First-principles data

Calculations on trigonal B5 C1 Sc2 Ti2 [P-3m1] with r²SCAN yield a density of 4.05 g/cm^3, an energy relative to competing phases of 27 meV per atom, a cohesive energy per atom of 6.53 eV/atom and a DOS at the Fermi level of 0.29 per eV per atom.

With r²SCAN, we obtain for tetragonal Cu1 Mn2 N4 P1 [I-42m] a volume per atom of 10.8 Å³/atom.

Calculations on K3Ca2La3S8 [R-3m] with r²SCAN yield an enthalpy of formation of -2.22 eV/atom.

Calculations on LuTe3 [Cmcm] with rev-vdW-DF2 yield a net spin moment of 0.00 Bohr magnetons per atom.

Calculations on RhVO4 [Cmmm] with GGA-PBE yield a density of 5.87 g/cm^3, a cohesive energy per atom of 5.52 eV/atom and a DOS at the Fermi level of 0.48 per eV per atom.

With r2SCAN+U, we obtain for CsCoCrF6 [C2/m] a maximum atomic magnetic moment μ_max of 2.63 μ_B, a volume magnetization μ_0M of 0.00 T and an E(lowest non-FM order) − E(FM) of -6 meV per magnetic atom.

Measurements on NiFeAlO4 (spinel, Fd-3m) find a saturation magnetisation of 0.09 T. Calculations on spinel NiFeAlO4 [Imma] with GGA-PBE yield a maximum atomic magnetic moment μ_max of 3.41 μ_B, a volume magnetization μ_0M of 0.50 T and an E(lowest non-FM order) − E(FM) of -266 meV per magnetic atom.

Calculations on TiTaMoO6 [P-31m] with r2SCAN+U yield a net spin moment of 0.00 Bohr magnetons per atom.